First-principles data

pseudomorphic Al0.25Ga0.75N on GaN(0001), Al atom (bonded to 4 N at 1.87 to 1.91 Å; 2.3 Å from the defect's centre; 0.9 Å into the Al0.25Ga0.75N from the interface at the N face (000-1) of GaN) at interstitial H (charge +1; 2.3 Å into the Al0.25Ga0.75N from the interface at the N face (000-1) of GaN) in a stack by HSE06 ΔSCF (remark: atoms' shifts narrowly missed their lab check; one small model of the interface; the alloy is an ordered stand-in; the frozen core made Al's shifts 12% off in test molecules) -> Al 2p core-level shift (CLS) from the mean binding energy inside the Al0.25Ga0.75N in the absence of the defect 0.36 eV
ring cleavage of surface-bound cyclo[C(CH)CHCHCHCH] to give the open-chain species CHCHCHCHCCH* on Ir(100) by harmonic transition-state theory on RPBE//rev-vdW-DF2 -> log10 k_fwd (s⁻¹) at 200 °C 4.9, log10 k_fwd (s⁻¹) at 300 °C 6.3, log10 k_fwd (s⁻¹) at 400 °C 7.4, log10 kr (s⁻¹) for the reverse reaction at 300 °C 3.1
adsorbate-free TiN(100), ordered monolayer of the thiol C6HF5S (R-SH → RS* + ½ H2, R = pentafluorophenyl), 2.8 molecules per nm², 1 per cell by rev-vdW-DF2 (remark: this kind of calculation missed its lab check) -> monolayer height, measured from the uncoated surface's highest atom to the molecules' highest atom with H omitted 5.9 angstrom
the aqueous cleavage of the Ge-O bond of Ge(OGeH3)2(OH)-OGeH3 (a cluster model of GeO2) by HF2⁻, 3 further explicit waters, etchant at 1 mol/L, associative path by ωB97M-V/C-PCM//B3LYP-D4 (remark: this method missed its lab check) -> ΔGRC relative to isolated reactants (T = 25 °C) 18.2 kJ/mol, free energy of the Ge–F bond-forming transition state TS1 relative to the isolated reactants at 25 °C 31.6 kJ/mol, G(first intermediate, adduct) − G(separated reactants) at 25 °C 6.5 kJ/mol, Gibbs free energy of the second intermediate (adduct) relative to the separated reactants at 25 °C 8.8 kJ/mol, ΔG of the product complex vs. separated reactants (25 °C) -8.0 kJ/mol